Simulation summary

Task: estimate the SOGGA11 result for v(C)^{0} (site 1 of 6) in trigonal Nb3WSi2C6 (P3m1) (36-site supercell).
Answer: density of electronic states g(E) within roughly 0.4 eV on either side of the Fermi level 0.477 states/eV per atom

Q: What does vdW-DF3-opt2 give for Zn substituting for Cu in orthorhombic Cu2GeSe3 (Imm2) (25% Zn)?
A: The density of electronic states g(E) within roughly 0.4 eV on either side of the Fermi level is 0.180 states/eV per atom.

Task: estimate the HSE06 result for a neutral Al-on-Ga antisite (next to 4 N) in Ga2Al6N7P (P3m1) (48-atom cell).
Answer: density of electronic states g(E) within roughly 0.4 eV on either side of the Fermi level 0.045 states/eV per atom

Q: What does r2SCAN give for v(Co)^{0} in tetragonal TaCoAl2 (P4/mmm) (32-site supercell)?
A: The density of electronic states g(E) within roughly 0.4 eV on either side of the Fermi level is 0.389 states/eV per atom.

Q: What does PBEsol+SOC give for Te(Bi) in cubic CuZnBi (F-43m) (25% Te doping) (remark: doubtful)?
A: The density of electronic states g(E) within roughly 0.4 eV on either side of the Fermi level is 0.291 states/eV per atom.

Q: What does EV93 give for tetragonal Mg2BiO4 (I41/amd)?
A: The density of electronic states g(E) within roughly 0.4 eV on either side of the Fermi level is 0.284 states/eV per atom.

Q: What does HSE06 give for cubic NiIn2 (Fm-3m) (remark: doubtful)?
A: The density of electronic states g(E) within roughly 0.4 eV on either side of the Fermi level is 0.318 states/eV per atom.

Q: What does r²SCAN+SOC give for A15 Ta3Sn?
A: The density of electronic states g(E) within roughly 0.4 eV on either side of the Fermi level is 0.950 states/eV per atom.

Q: What does HSE06 give for v(Te)^{0} (site 4 of 4) in hexagonal Zr3SnTe8 (P63mc) (24-site supercell)?
A: The density of electronic states g(E) within roughly 0.4 eV on either side of the Fermi level is 0.228 states/eV per atom.

Task: estimate the HSE06 result for H(i)^{0} in trigonal Zr6CoSe2 (P31m) (27-site supercell).
Answer: density of electronic states g(E) within roughly 0.4 eV on either side of the Fermi level 0.458 states/eV per atom

Task: estimate the HISS result for Pt(Ge) in L12 Fe3Ge (substitution level 1/8).
Answer: density of electronic states g(E) within roughly 0.4 eV on either side of the Fermi level 0.281 states/eV per atom, spin polarisation near the Fermi level -19.75 %, net spin magnetisation per cell 67.66 μB and highest spin moment of any atom 3.057 μB

Task: estimate the SCAN+rVV10 result for v(Al)^{0} in tetragonal LaMn2Al2C (P4/mmm) (24-site supercell) (remark: doubtful: the result may owe much to the strain of another method's geometry).
Answer: density of electronic states g(E) within roughly 0.4 eV on either side of the Fermi level 0.542 states/eV per atom, spin polarisation near the Fermi level 14.14 %, net spin magnetisation per cell 20.36 μB and highest spin moment of any atom 2.971 μB

Task: estimate the PBEsol result for Zn substituting for Ge in Cu2Sb-type MnAlGe (P4/nmm) (1 in 8).
Answer: density of electronic states g(E) within roughly 0.4 eV on either side of the Fermi level 0.438 states/eV per atom, spin polarisation near the Fermi level -21.83 %, net spin magnetisation per cell 15.02 μB and highest spin moment of any atom 1.964 μB

Q: What does r2SCAN give for a neutral Ge vacancy (next to 4 Sn) in Sn2GeSi (Cm) (24-atom cell)?
A: The density of electronic states g(E) within roughly 0.4 eV on either side of the Fermi level is 0.191 states/eV per atom.

Task: estimate the PBEsol result for N substituting for O (next to 2 Ta) in Ba3ScTa2O9 (P-3m1) (1 in 18).
Answer: density of electronic states g(E) within roughly 0.4 eV on either side of the Fermi level 0.148 states/eV per atom

Task: estimate the r²SCAN+rVV10 result for Au(Zn) (site 1 of 2) in tetragonal CrZn6 (I4/mmm) (substitution level 1/24).
Answer: density of electronic states g(E) within roughly 0.4 eV on either side of the Fermi level 0.352 states/eV per atom, spin polarisation near the Fermi level -1.98 %, net spin magnetisation per cell 0.544 μB and highest spin moment of any atom 3.115 μB

Task: estimate the r²SCAN-L result for tetragonal VCr8 (I4/mmm).
Answer: density of electronic states g(E) within roughly 0.4 eV on either side of the Fermi level 0.657 states/eV per atom

Q: What does LDA give for trigonal ordered Hf0.5Ti0.5S0.25Se1.75 (P3m1)?
A: The density of electronic states g(E) within roughly 0.4 eV on either side of the Fermi level is 0.291 states/eV per atom.

Task: estimate the HSE06 result for Zr(Ca) (8-fold site) in triclinic Ca3RhZn3 (P-1) (substitution level 1/12).
Answer: density of electronic states g(E) within roughly 0.4 eV on either side of the Fermi level 0.487 states/eV per atom

Task: estimate the PBEsol result for Sn(In) in cubic MgAuIn (F-43m) (substitution level 1/16) (remark: doubtful).
Answer: density of electronic states g(E) within roughly 0.4 eV on either side of the Fermi level 0.428 states/eV per atom

Q: What does HSE12+SOC give for Ta4Al2CN (P-3m1)?
A: The density of electronic states g(E) within roughly 0.4 eV on either side of the Fermi level is 0.229 states/eV per atom.

Task: estimate the WC result for trigonal SrSi2 (P-3m1).
Answer: density of electronic states g(E) within roughly 0.4 eV on either side of the Fermi level 0.232 states/eV per atom

Task: estimate the BEEF-vdW result for tetragonal Y2RuPt3Ga4 (P-4m2).
Answer: density of electronic states g(E) within roughly 0.4 eV on either side of the Fermi level 0.521 states/eV per atom

Q: What does PBEsol give for orthorhombic PtZnAg7 (Imm2)?
A: The density of electronic states g(E) within roughly 0.4 eV on either side of the Fermi level is 0.249 states/eV per atom and the mixing energy relative to PtZn8 and PtAg8 in the I4/mmm structure is -19.67 meV per atom.